Relaxed structures from a DFT study of interstitial Mn in YAl3N4 (Cm)

They can include metastable forms and reference structures, such as a clean host or a free molecule. Learned potentials proposed many of the starting structures, and made any amorphous part.

A periodic cell (Al27MnN36Y9, charge +7), relaxed in DD-RSH-CAM with forces of up to 0.13 eV/Å left:
73
Lattice="0 -9.8123 0 9.1326 0 5.0285 -8.6343 -4.9061 5.0669" pbc="T T T"
Y 0.117 -3.241 0.108
N -0.546 -8.394 1.029
N 2.312 -9.545 1.409
N 0.168 -4.931 1.374
N 0.264 -1.415 1.433
N 2.37 -6.824 1.635
Al 1.775 -4.828 2.239
Al 1.881 -1.832 2.229
Al 0.594 -9.242 2.312
Al -1.284 -11.383 2.487
N 4.463 -8.141 2.53
Al -1.307 -4.925 2.499
Al -1.595 -8.073 2.557
N -1.077 -9.737 3.445
N -1.273 -3.231 3.411
Al -5.492 -11.537 3.54
N -1.231 -6.521 3.483
N 4.726 -1.642 3.464
N 4.82 -4.922 3.578
N -4.644 -9.877 3.802
N 6.905 -9.716 3.928
N 1.157 -8.294 3.924
N 1.321 -11.443 4.023
N 7.174 -6.567 3.979
N -4.703 -6.503 3.95
N 1.338 -4.918 4.038
Al -5.658 -4.966 4.346
Al -5.525 -8.222 4.408
Al 0.395 -3.267 4.446
Al 0.396 -6.607 4.454
Al 6.314 -1.682 4.526
Al 6.459 -4.828 4.594
N -4.976 -12.988 4.724
Al 0.41 -9.819 4.739
Y 3.228 -8.084 4.654
Y -2.714 -9.852 5.016
Al 6.898 -8.152 5.033
Y -2.711 -13.045 5.135
Y -8.386 -11.501 5.147
Y 3.247 -11.424 5.13
Y -2.762 -6.568 5.062
Y 3.28 -4.736 5.181
N 3.331 -9.631 6.184
N 3.339 -6.547 6.194
N -2.31 -4.924 6.286
Mn -5.462 -13.016 6.442
N -2.2 -11.422 6.361
N -2.568 -8.237 6.396
N 0.28 -3.283 6.411
N 6.16 -11.335 6.469
N 0.169 -6.599 6.492
N 6.099 -4.912 6.508
N 0.151 -9.738 6.589
N -5.812 -8.25 6.585
N 5.91 -8.073 6.632
Al -0.598 -4.922 6.825
Al 5.482 -3.214 6.86
N 3.675 -3.014 6.901
Al 5.014 -9.675 7.012
Al -0.529 -11.432 7.137
Al 4.964 -6.498 7.105
Al -0.858 -8.161 7.166
Al 1.87 -9.651 7.4
Al 1.907 -6.619 7.369
Al -3.995 -8.229 7.546
Al 1.852 -3.27 7.467
Al -3.209 -4.944 7.827
Al -3.1 -11.371 7.895
N 1.824 -11.379 8.269
N 1.962 -4.907 8.339
N 2 -8.135 8.499
N -1.313 -8.104 9.092
Y 0.336 -5.145 9.758

A periodic cell (Al27MnN36Y9, charge +7), relaxed in DD-RSH-CAM with forces of up to 0.28 eV/Å left:
73
Lattice="0 -9.8123 0 9.1326 0 5.0285 -8.6343 -4.9061 5.0669" pbc="T T T"
Y 0.138 -3.259 0.08
N -0.533 -8.378 1.012
N 2.168 -0.076 1.246
N 0.181 -4.931 1.377
N 0.244 -1.475 1.42
N 2.632 -6.425 1.773
Al 1.779 -4.718 2.248
Al 1.961 -1.77 2.184
Al 0.583 -9.263 2.279
Al -1.322 -11.36 2.494
Al -1.591 -8.055 2.54
Al -1.305 -4.91 2.49
N 4.499 -8.154 2.839
N -1.052 -9.716 3.426
N -1.267 -3.204 3.397
N -1.233 -6.508 3.473
N 4.753 -1.649 3.472
Al -5.506 -11.569 3.603
N 4.827 -4.908 3.574
N -4.631 -9.909 3.831
N 1.229 -8.269 3.794
N 6.939 -9.738 3.939
N 1.339 -11.421 3.992
N 7.169 -6.568 3.978
N -4.707 -6.527 3.952
N 1.324 -4.868 4.043
Al -5.514 -8.233 4.397
Al 0.411 -6.574 4.406
Al -5.759 -5.043 4.422
Al 0.393 -3.225 4.44
Al 6.333 -1.696 4.518
Al 6.449 -4.817 4.578
N -5.048 -13.071 4.731
Al 0.451 -9.822 4.695
Y 3.242 -8.091 4.766
Y -2.691 -9.835 5.027
Al 6.873 -8.174 5.022
Y -2.767 -13.041 5.093
Y -8.497 -11.459 5.08
Y 3.255 -11.442 5.119
Y -2.77 -6.551 5.069
Y 3.278 -4.736 5.178
N 3.336 -9.682 6.229
N 3.355 -6.516 6.222
N -2.329 -4.888 6.291
N -2.264 -11.436 6.356
N -2.554 -8.22 6.396
N 0.175 -6.608 6.431
N 0.271 -3.26 6.397
N 6.162 -11.343 6.47
N 0.152 -9.743 6.543
N 6.111 -4.906 6.505
Mn -5.508 -13.096 6.628
N -5.789 -8.216 6.568
N 5.898 -8.089 6.63
Al -0.594 -4.916 6.785
Al 5.466 -3.22 6.857
N 3.665 -3.026 6.898
Al 5.017 -9.707 7.04
Al -0.575 -11.437 7.085
Al -0.845 -8.157 7.144
Al 4.968 -6.491 7.131
Al 1.864 -9.688 7.403
Al 1.898 -6.615 7.352
Al -3.98 -8.221 7.547
Al 1.846 -3.27 7.461
Al -3.125 -11.415 7.928
Al -3.189 -4.92 7.865
N 1.821 -11.389 8.288
N 1.917 -4.931 8.281
N 2.001 -8.152 8.475
N -1.287 -8.114 9.077
Y 0.352 -5.14 9.737

A periodic cell (Al27MnN36Y9, charge +6, net moment 1 μB), relaxed in DD-RSH-CAM with forces of up to 0.14 eV/Å left:
73
Lattice="0 -9.8123 0 9.1326 0 5.0285 -8.6343 -4.9061 5.0669" pbc="T T T"
Y 0.134 -3.236 0.077
N -0.526 -8.375 1.028
N 2.188 -0.076 1.261
N 0.141 -4.881 1.389
N 0.228 -1.455 1.415
N 2.337 -6.422 1.477
Al 1.787 -4.752 2.237
Al 1.942 -1.774 2.172
Al 0.604 -9.272 2.278
Al -1.307 -11.38 2.497
Al -1.323 -4.9 2.508
Al -1.58 -8.064 2.553
N 4.502 -8.143 2.833
N -1.065 -9.727 3.438
N -1.284 -3.211 3.431
N -1.242 -6.507 3.483
N 4.76 -1.644 3.48
Al -5.513 -11.574 3.614
N 4.845 -4.904 3.588
N -4.638 -9.91 3.827
N 1.206 -8.276 3.813
N 6.954 -9.741 3.95
N -4.7 -6.531 3.947
N 1.326 -11.431 3.991
N 7.191 -6.562 3.99
N 1.329 -4.879 4.04
Al -5.509 -8.233 4.405
Al 0.408 -6.58 4.41
Al -5.728 -5.028 4.411
Al 0.389 -3.242 4.443
Al 6.34 -1.695 4.527
Al 6.466 -4.823 4.587
N -4.978 -13.078 4.66
Al 0.435 -9.826 4.697
Y 3.233 -8.105 4.733
Y -2.702 -9.846 5.031
Al 6.902 -8.16 5.027
Y -2.736 -13.043 5.144
Y -8.409 -11.465 5.141
Y 3.252 -11.439 5.108
Y -2.773 -6.548 5.081
Y 3.287 -4.746 5.169
N 3.341 -9.683 6.218
N 3.361 -6.534 6.21
N -2.322 -4.91 6.318
N -2.244 -11.411 6.379
N -2.553 -8.223 6.394
N 0.181 -6.61 6.442
N 0.26 -3.27 6.406
N 6.156 -11.355 6.481
N 6.1 -4.907 6.516
Mn -5.506 -12.972 6.57
N 0.161 -9.744 6.551
N -5.789 -8.218 6.572
N 5.913 -8.096 6.635
Al -0.595 -4.927 6.821
Al 5.446 -3.224 6.88
N 3.646 -3.037 6.855
Al 5.018 -9.712 7.036
Al -0.562 -11.433 7.124
Al -0.843 -8.16 7.144
Al 4.971 -6.504 7.124
Al 1.874 -9.685 7.401
Al 1.911 -6.619 7.353
Al 1.846 -3.279 7.45
Al -3.971 -8.222 7.559
Al -3.126 -11.421 7.941
Al -3.198 -4.893 7.887
N 1.816 -11.394 8.272
N 1.94 -4.936 8.283
N 2.012 -8.153 8.477
N -1.286 -8.112 9.075
Y 0.37 -5.124 9.752

A periodic cell (Al27MnN36Y9, charge +3, net moment 4 μB), relaxed in DD-RSH-CAM with forces of up to 0.18 eV/Å left:
73
Lattice="0 -9.8123 0 9.1326 0 5.0285 -8.6343 -4.9061 5.0669" pbc="T T T"
Y -0.001 -6.61 0.072
Y 0 -3.208 0.07
N 0.144 -4.909 1.311
N 0.207 -8.347 1.424
N 0.207 -1.475 1.424
Al 2.113 -8.081 1.991
Al 2.114 -1.734 1.988
Al 1.849 -4.908 2.074
Al -1.359 -4.906 2.429
Al -1.468 -8.14 2.458
Al -1.468 -1.674 2.457
Mn 0.572 -9.816 2.633
N 4.66 -8.17 3.418
N -1.22 -6.544 3.4
N -1.221 -3.268 3.401
N 4.66 -1.643 3.419
N -1.263 -9.812 3.519
N 4.733 -4.907 3.457
N 1.234 -11.298 3.93
N -4.687 -9.812 3.934
N 1.236 -8.323 3.932
N 1.284 -4.906 3.933
N 7.217 -6.569 4
N -4.639 -6.548 3.955
N -4.639 -3.264 3.955
N 7.217 -3.242 4
Al -5.535 -11.453 4.433
Al -5.533 -8.173 4.432
Al 6.279 -8.175 4.446
Al 0.366 -6.54 4.439
Al -5.514 -4.906 4.417
Al 0.365 -3.275 4.439
Al 6.279 -1.637 4.447
Al 6.329 -4.906 4.498
Al 0.357 -9.809 4.922
Y -2.716 -13.07 5.043
Y 3.186 -11.443 5.045
Y 3.189 -8.185 5.047
Y -2.716 -6.559 5.043
Y 3.212 -4.907 5.04
Y -2.808 -9.813 5.088
N -2.563 -4.908 6.347
N -2.548 -11.447 6.406
N 3.292 -9.815 6.389
N -2.548 -8.181 6.406
N 3.337 -6.557 6.366
N 3.338 -3.258 6.367
N -5.774 -11.392 6.501
N -5.773 -8.236 6.5
N 5.995 -8.188 6.492
N 0.1 -6.556 6.483
N -5.757 -4.907 6.515
N 6.009 -4.906 6.506
N 0.1 -3.256 6.483
N 5.995 -1.624 6.491
N 0.083 -9.812 6.723
Al 5.006 -9.812 7.121
Al 5.03 -6.531 7.119
Al -0.875 -4.906 7.076
Al 5.03 -3.28 7.119
Al -0.887 -11.479 7.21
Al -0.887 -8.145 7.21
Al -3.985 -11.423 7.542
Al -3.985 -8.203 7.542
Al 1.871 -6.553 7.476
Al -3.971 -4.907 7.518
Al 1.871 -3.261 7.476
Al 1.893 -9.814 7.603
N 1.999 -4.907 8.447
N 1.949 -11.474 8.537
N 1.95 -8.152 8.536
N -1.498 -4.905 8.959
Y 0.437 -4.912 9.913

A periodic cell (Al27MnN36Y9, charge -2, net moment 1 μB), relaxed in DD-RSH-CAM:
73
Lattice="0 -9.8123 0 9.1326 0 5.0285 -8.6343 -4.9061 5.0669" pbc="T T T"
N 0.217 -4.935 1.37
N 0.214 -1.618 1.365
N 0.002 -8.18 1.49
N 2.724 -9.697 2.399
N 2.726 -6.659 2.425
Al 1.75 -4.931 2.412
N 2.775 -3.273 2.388
Al 1.749 -1.617 2.405
Al -1.314 -4.918 2.473
Al -1.311 -1.63 2.47
Al 4.729 -9.751 2.619
Al -1.456 -8.179 2.561
Al 1.469 -8.178 2.573
Al 4.721 -6.603 2.628
Al 4.67 -3.275 2.657
Al -5.448 -8.173 3.238
N -1.279 -3.274 3.4
N -1.409 -9.849 3.534
N -1.41 -6.511 3.534
N 4.955 -4.94 3.543
N 4.961 -1.603 3.532
N -4.602 -9.768 3.567
N 5.025 -8.181 3.604
N -4.603 -6.578 3.563
N -4.575 -3.268 3.675
Al -5.507 -11.403 3.772
Al -5.509 -4.948 3.762
N 1.049 -11.422 4.18
N 1.049 -4.934 4.186
N 0.932 -8.18 4.31
Al 6.591 -8.179 4.54
Al 6.54 -4.922 4.485
Al 6.542 -1.618 4.483
Al 0.145 -9.839 4.642
Al 0.145 -6.521 4.639
Al 0.252 -3.271 4.552
Y 3.168 -8.183 4.74
Y 3.193 -4.927 4.842
Y 3.197 -1.614 4.831
Y -2.716 -13.086 5.137
Y -8.273 -11.52 5.092
Y -2.984 -9.845 5.1
Y -8.399 -8.184 5.062
Y -2.983 -6.516 5.099
Y -8.267 -4.842 5.092
Mn -5.494 -13.099 5.819
N 3.376 -9.749 6.199
N 3.375 -6.614 6.199
N 3.411 -3.27 6.184
N -2.536 -11.426 6.449
N -2.659 -8.182 6.397
N 6.098 -8.176 6.442
N -2.526 -4.934 6.447
N 6.136 -4.898 6.406
N 6.139 -1.646 6.406
N -0.048 -6.552 6.55
N -0.015 -3.27 6.498
N -0.05 -9.805 6.554
Al 5.186 -9.846 6.825
Al 5.184 -6.508 6.825
Al 5.167 -3.269 6.895
Al -0.851 -11.445 7.203
Al 1.737 -9.805 7.198
Al -0.939 -8.177 7.154
Al 1.734 -6.551 7.197
Al -0.844 -4.909 7.202
Al 1.796 -3.269 7.209
N 1.924 -11.421 8.089
N 1.918 -4.931 8.082
N 1.895 -8.176 8.184
N -1.152 -11.45 9.099
N -1.228 -8.177 9.053
N -1.148 -4.903 9.096

A periodic cell (Al27MnN36Y9, charge -2, net moment 3 μB), relaxed in DD-RSH-CAM with forces of up to 0.10 eV/Å left:
73
Lattice="0 -9.8123 0 9.1326 0 5.0285 -8.6343 -4.9061 5.0669" pbc="T T T"
N 0.23 -4.945 1.352
N 0.229 -1.601 1.354
N 0.066 -8.181 1.462
Al 1.748 -4.928 2.424
N 2.771 -3.272 2.373
Al 1.749 -1.616 2.422
N 2.741 -9.71 2.517
Al -1.432 -8.18 2.539
N 2.741 -6.643 2.519
Al -1.305 -4.915 2.457
Al -1.307 -1.63 2.458
Al 4.733 -9.77 2.645
Al 1.453 -8.175 2.648
Al 4.732 -6.589 2.644
Al 4.664 -3.273 2.652
Al -5.448 -8.172 3.258
N -1.272 -3.272 3.387
N -1.394 -9.839 3.515
N -1.392 -6.518 3.513
N 4.97 -4.929 3.535
N -4.461 -3.271 3.525
N 4.971 -1.618 3.535
N -4.641 -9.81 3.615
N 5.027 -8.179 3.601
N -4.634 -6.537 3.617
Al -5.522 -11.526 3.797
Al -5.52 -4.83 3.795
N 1.037 -11.424 4.187
N 1.036 -4.929 4.188
N 0.924 -8.178 4.361
Al 6.58 -8.178 4.544
Al 6.55 -4.93 4.473
Al 0.239 -3.271 4.545
Al 6.551 -1.613 4.473
Al 0.142 -9.845 4.656
Al 0.143 -6.51 4.655
Y 3.183 -8.177 4.761
Y 3.198 -4.958 4.824
Y 3.196 -1.596 4.82
Y -2.758 -13.086 5.094
Y -8.291 -11.506 5.057
Y -2.968 -9.839 5.085
Y -8.396 -8.179 5.066
Y -2.964 -6.523 5.086
Y -8.287 -4.856 5.058
Mn -5.575 -13.086 5.971
N 3.403 -3.274 6.121
N 3.384 -9.749 6.22
N 3.389 -6.617 6.23
N -2.559 -11.43 6.431
N -2.663 -8.181 6.391
N -2.557 -4.931 6.431
N 6.165 -4.916 6.374
N 6.164 -1.628 6.375
N 6.101 -8.18 6.468
N -0.037 -3.271 6.476
N -0.059 -9.809 6.559
N -0.06 -6.547 6.559
Al 5.195 -3.272 6.802
Al 5.18 -9.866 6.862
Al 5.186 -6.491 6.864
Al 1.783 -3.272 7.148
Al -0.863 -11.456 7.184
Al 1.74 -9.818 7.206
Al -0.943 -8.178 7.153
Al 1.738 -6.539 7.207
Al -0.862 -4.899 7.185
N 1.909 -11.449 8.064
N 1.911 -4.906 8.062
N 1.888 -8.177 8.19
N -1.161 -11.461 9.078
N -1.219 -8.177 9.053
N -1.159 -4.892 9.079

A periodic cell (Al27MnN36Y9, charge +7), relaxed in DD-RSH-CAM with forces of up to 0.25 eV/Å left:
73
Lattice="0 -9.8123 0 9.1326 0 5.0285 -8.6343 -4.9061 5.0669" pbc="T T T"
N -0.127 -1.637 1.199
N 0.184 -8.143 1.525
N 0.185 -4.947 1.518
Al 1.986 -8.156 1.95
Al 1.984 -4.929 1.954
Al 1.525 -1.637 1.98
Al -1.335 -8.201 2.53
Al -3.488 -6.542 2.485
Al -1.332 -4.89 2.528
Al -1.391 -1.641 2.511
N 4.979 -8.155 3.392
N -1.833 -6.545 3.408
N 4.983 -4.936 3.389
N 5.024 -1.639 3.428
N -1.21 -9.803 3.504
N -1.205 -3.29 3.503
N -4.985 -6.542 3.73
N 1.258 -1.637 3.85
N -4.62 -9.831 3.881
N -4.62 -3.256 3.883
N 1.458 -7.904 4.044
N 1.457 -5.156 4.039
Al -5.659 -8.365 4.29
Al -5.66 -4.72 4.29
Al -5.47 -11.449 4.376
Al 0.334 -9.949 4.528
Al 6.522 -8.037 4.546
Al 6.522 -5.052 4.546
Al 0.343 -3.153 4.524
Al 6.572 -1.637 4.698
Y 3.284 -1.634 4.809
Mn 1.246 -6.535 4.924
Y -8.541 -14.622 5.097
Y -2.749 -9.726 5.074
Y -8.543 -8.275 5.094
Y 3.662 -8.189 5.122
Y 3.657 -4.886 5.112
Y -2.745 -3.362 5.071
Y -8.449 -11.454 5.15
Al -1.672 -6.543 5.235
N 2.554 -6.535 5.966
Y -4.401 -6.543 6.138
N 0.03 -6.541 6.124
N -6.094 -8.121 6.233
N -6.096 -4.966 6.231
N -2.451 -11.451 6.306
N 3.395 -9.892 6.255
N -2.315 -7.944 6.261
N -2.315 -5.143 6.261
N 3.396 -3.189 6.256
N 0.194 -9.871 6.432
N 5.96 -8.176 6.435
N 5.959 -4.909 6.435
N 0.194 -3.216 6.432
N -5.709 -11.45 6.471
N 6.066 -1.637 6.546
Al -0.791 -11.451 7.114
Al 5.071 -9.885 7.095
Al -0.543 -8.267 7.077
Al -0.541 -4.819 7.079
Al 5.07 -3.202 7.096
Al -3.883 -11.452 7.448
Al 1.923 -9.907 7.369
Al 1.923 -3.183 7.369
Al 2.408 -6.543 7.806
Al -2.982 -8.218 7.951
Al -2.982 -4.871 7.952
N 1.885 -8.24 8.3
N 1.882 -4.849 8.301
N 2.038 -11.45 8.447
N -1.358 -8.224 8.932
N -1.359 -4.863 8.933
N -1.186 -11.451 9.029

A periodic cell (Al27MnN36Y9, charge +7), relaxed in DD-RSH-CAM with forces of up to 0.18 eV/Å left:
73
Lattice="0 -9.8123 0 9.1326 0 5.0285 -8.6343 -4.9061 5.0669" pbc="T T T"
Y 0.238 -6.541 0.138
N -0.132 -1.639 1.182
N 0.251 -8.127 1.619
N 0.25 -4.961 1.621
Al 2.111 -8.24 1.937
Al 2.111 -4.844 1.936
Al 1.538 -1.638 1.966
Al -1.415 -11.451 2.512
Al -3.414 -6.543 2.509
Al -1.331 -8.247 2.572
Al -1.33 -4.843 2.576
N -1.231 -9.844 3.506
N 4.966 -8.144 3.49
N -1.628 -6.546 3.524
N 4.967 -4.948 3.489
N -1.229 -3.244 3.507
N 5.026 -1.639 3.457
N -4.97 -6.543 3.632
N 1.44 -8.38 3.785
N 1.441 -4.7 3.786
N 1.317 -1.636 3.816
N -4.604 -9.815 3.882
N -4.606 -3.271 3.882
Al -5.638 -8.317 4.21
Al -5.639 -4.77 4.213
Al -5.436 -11.45 4.355
Al 0.401 -9.922 4.44
Mn 0.873 -6.541 4.356
Al 0.402 -3.164 4.441
Al 6.518 -8.029 4.626
Al 6.518 -5.059 4.626
Al 6.594 -1.638 4.723
Y 3.305 -1.635 4.854
Y 3.433 -8.18 5.01
Y 3.43 -4.902 5.006
Y -8.508 -14.613 5.119
Y -2.73 -9.749 5.098
Y -8.509 -8.287 5.117
Y -2.732 -3.341 5.098
Al -1.681 -6.543 5.379
N 2.162 -6.54 5.791
N -6.093 -8.093 6.143
N -6.098 -4.992 6.143
Y -4.39 -6.539 6.164
N 3.422 -9.826 6.259
N -2.371 -7.971 6.305
N -2.368 -5.115 6.304
N 3.424 -3.259 6.259
N -2.441 -11.451 6.381
N 0.205 -9.872 6.419
N -0.101 -6.541 6.427
N 0.207 -3.211 6.417
N -5.659 -11.448 6.495
N 6.092 -8.166 6.529
N 6.095 -4.918 6.53
N 6.052 -1.637 6.539
Al -0.752 -11.449 7.131
Al 5.1 -9.847 7.096
Al -0.516 -8.281 7.141
Al -0.51 -4.803 7.143
Al 5.101 -3.24 7.097
Al 1.919 -9.905 7.354
Al 1.92 -3.184 7.354
Al -3.862 -11.452 7.504
Al 2.25 -6.543 7.686
Al -2.978 -8.231 8.011
Al -2.979 -4.858 8.009
N 1.863 -8.239 8.28
N 1.859 -4.849 8.281
N 2.044 -11.451 8.455
N -1.355 -14.654 8.992
N -1.354 -8.247 8.992
N -1.151 -11.45 9.102

A periodic cell (Al27MnN36Y9, charge +5), relaxed in DD-RSH-CAM with forces of up to 0.17 eV/Å left:
73
Lattice="0 -9.8123 0 9.1326 0 5.0285 -8.6343 -4.9061 5.0669" pbc="T T T"
N -0.128 -1.636 1.216
N 0.136 -8.132 1.456
N 0.139 -4.953 1.46
Al 1.907 -8.161 2.017
Al 1.91 -4.921 2.021
Al 1.53 -1.634 1.991
Al -1.381 -11.45 2.533
Al -1.336 -8.197 2.521
Al -3.473 -6.543 2.499
Al -1.337 -4.89 2.522
N 5.006 -8.142 3.402
N -1.81 -6.544 3.437
N 5.006 -4.942 3.401
N -1.195 -9.797 3.499
N -1.193 -3.29 3.501
N 5.021 -1.637 3.453
N -4.971 -6.543 3.736
N -4.613 -9.821 3.904
N -4.613 -3.264 3.906
N 1.274 -1.634 3.855
N 1.452 -8.093 4.005
N 1.461 -4.989 4.011
Al -5.66 -8.345 4.3
Al -5.661 -4.741 4.299
Al -5.464 -11.449 4.403
Al 0.409 -9.85 4.484
Al 0.41 -3.233 4.485
Al 6.519 -8.035 4.571
Al 6.522 -5.049 4.566
Al 6.57 -1.635 4.711
Mn 1.229 -6.54 4.799
Y 3.28 -1.644 4.839
Y 3.56 -8.228 5.035
Y -8.535 -14.636 5.093
Y -8.443 -11.447 5.113
Y -2.716 -9.722 5.066
Y -8.535 -8.262 5.094
Y 3.579 -4.875 5.051
Y -2.716 -3.363 5.066
Al -1.644 -6.544 5.274
N 2.57 -6.549 5.927
Y -4.396 -6.542 6.146
N -6.113 -8.118 6.248
N 0.01 -6.542 6.168
N -6.114 -4.966 6.246
N -2.462 -11.449 6.303
N 3.41 -9.892 6.273
N -2.351 -7.945 6.267
N -2.35 -5.141 6.267
N 3.412 -3.204 6.277
N 0.193 -9.859 6.431
N 0.192 -3.227 6.431
N -5.745 -11.448 6.493
N 5.994 -8.178 6.466
N 5.992 -4.907 6.464
N 6.065 -1.636 6.559
Al -0.787 -11.449 7.094
Al 5.074 -9.865 7.105
Al -0.511 -8.219 7.059
Al -0.513 -4.867 7.059
Al 5.075 -3.219 7.108
Al -3.891 -11.449 7.449
Al 1.925 -9.897 7.367
Al 1.924 -3.195 7.367
Al 2.373 -6.545 7.732
Al -2.973 -8.221 7.961
Al -2.972 -4.864 7.962
N 1.895 -8.245 8.314
N 1.895 -4.847 8.313
N 2.06 -11.452 8.432
N -1.357 -8.212 8.944
N -1.358 -4.872 8.945
N -1.193 -11.449 9.023

A periodic cell (Al27MnN36Y9, charge +5, net moment 2 μB), relaxed in DD-RSH-CAM with forces of up to 0.15 eV/Å left:
73
Lattice="0 -9.8123 0 9.1326 0 5.0285 -8.6343 -4.9061 5.0669" pbc="T T T"
N -0.148 -1.638 1.197
N 0.132 -8.144 1.456
N 0.137 -4.944 1.459
Al 1.918 -8.209 2.013
Al 1.922 -4.874 2.016
Al 1.512 -1.636 1.972
Al -1.383 -11.45 2.533
Al -1.345 -8.224 2.508
Al -3.451 -6.544 2.505
Al -1.343 -4.866 2.508
N 5.01 -8.136 3.413
N 5.01 -4.95 3.413
N -1.21 -9.807 3.5
N -1.761 -6.545 3.45
N -1.208 -3.282 3.501
N 5.015 -1.636 3.456
N -4.956 -6.542 3.72
N 1.269 -1.633 3.826
N -4.604 -9.826 3.91
N 1.573 -8.358 3.942
N 1.586 -4.72 3.945
N -4.603 -3.259 3.911
Al -5.65 -8.347 4.284
Al -5.652 -4.738 4.283
Al -5.466 -11.449 4.409
Al 0.417 -9.863 4.462
Al 0.42 -3.22 4.461
Al 6.528 -8.029 4.573
Al 6.531 -5.054 4.57
Mn 1.138 -6.54 4.716
Al 6.574 -1.636 4.721
Y 3.264 -1.644 4.834
Y -8.528 -14.638 5.08
Y -8.428 -11.448 5.129
Y -2.718 -9.728 5.077
Y -8.529 -8.263 5.08
Y 3.584 -8.223 5.072
Y 3.599 -4.877 5.086
Y -2.716 -3.357 5.077
Al -1.688 -6.544 5.294
N 2.519 -6.548 5.907
N -6.118 -8.101 6.215
Y -4.423 -6.541 6.16
N -6.121 -4.984 6.211
N -2.467 -11.449 6.318
N 3.42 -9.906 6.286
N -2.369 -7.951 6.279
N -0.068 -6.542 6.265
N -2.366 -5.135 6.279
N 3.422 -3.19 6.291
N 0.184 -9.861 6.433
N 0.185 -3.222 6.433
N -5.76 -11.449 6.501
N 6.006 -8.176 6.477
N 6.007 -4.91 6.477
N 6.073 -1.637 6.564
Al -0.785 -11.448 7.097
Al 5.081 -9.88 7.114
Al -0.538 -8.247 7.085
Al -0.534 -4.837 7.087
Al 5.083 -3.206 7.115
Al 1.923 -9.899 7.363
Al 1.922 -3.19 7.364
Al -3.906 -11.45 7.454
Al 2.37 -6.544 7.719
Al -2.99 -8.224 7.978
Al -2.987 -4.862 7.978
N 1.906 -8.244 8.305
N 1.902 -4.846 8.303
N 2.058 -11.451 8.436
N -1.178 -11.448 9.032
N -1.366 -8.218 8.952
N -1.365 -4.867 8.955
